Computed values

[r2SCAN+rVV10] F-terminated TiN(111) (a full F monolayer on the sites of the next N layer), MoCl5 adsorbed, 0.93 nm² cell (remark: not checked against measurements): molecular E_ads, negative for exothermic adsorption = -0.86 eV
[optB88-vdW//r2SCAN+rVV10] surface-hydroxylated (-111)-oriented monoclinic HfO2 carrying 2.3 terminally bound and 2.3 bridged OH per nm², MoOCl4 adsorbed, 1.31 nm² cell (remark: not checked against measurements; includes a surface proton's move; the adsorbed molecule has a nearly broken bond): molecular E_ads, negative for exothermic adsorption = -2.39 eV
[optB88-vdW//r2SCAN+rVV10] β-Si3N4(0001) with 6.0 OH and 6.0 NH per nm², carrying the product of O-H* + Ru(dmpd)2 → O-Ru(dmpd)* + Hdmpd, H2 adsorbed, 1.50 nm² cell (remark: not checked against measurements; the precursor's own reaction is doubtful; the slab has a lower form): molecular E_ads, negative for exothermic adsorption = -0.18 eV
[optB88-vdW//r2SCAN+rVV10] bare Cu(111), H2O adsorbed on a full inhibitor layer of CF3COOH (bound by CF3COOH → C2O2F3* + ½ H2; 6.1 per nm²), 1.48 nm² cell (remark: r2SCAN+rVV10 missed its lab check on layers' densities and losses; includes a rearrangement of the surface): molecular E_ads, negative for exothermic adsorption = -0.75 eV
[optB88-vdW//r2SCAN+rVV10] bare W(110), isopropoxodimethylaluminium adsorbed on a full inhibitor layer of butanethiol (bound by BuSH → C4H9S* + ½ H2; 6.1 per nm²), 1.48 nm² cell (remark: not checked against measurements): molecular E_ads, negative for exothermic adsorption = -0.51 eV
[rev-vdW-DF2//r2SCAN+rVV10] amorphous Al2O3 with 7.2 OH/nm², H2 adsorbed on a full inhibitor layer of 2,2,6,6-tetramethyl-3,5-heptanedione (enol) (bound by Hthd + OH* → C11H19O2* + H2O; 1.8 per nm²), 1.11 nm² cell (remark: r2SCAN+rVV10 missed its lab check on layers' densities and losses; one patch of a glass that a learned potential made; the slab has a lower form): molecular E_ads, negative for exothermic adsorption = -0.10 eV
[optB88-vdW//r2SCAN+rVV10] bare Ru(0001), triisobutylaluminium adsorbed on a full inhibitor layer of aniline (bound by aniline → C6H6N* + ½ H2; 1.9 per nm²), 1.57 nm² cell (remark: not checked against measurements): molecular E_ads, negative for exothermic adsorption = -1.99 eV
[optB88-vdW//r2SCAN+rVV10] amorphous SiO2 with 4.1 OH/nm², bis(ethylcyclopentadienyl)ruthenium adsorbed on a full inhibitor layer of benzoic acid (bound by PhCOOH + OH* → C7H5O2* + H2O; 3.4 per nm²), 1.45 nm² cell (remark: not checked against measurements; one patch of a glass that a learned potential made; the slab has a lower form): molecular E_ads, negative for exothermic adsorption = -1.10 eV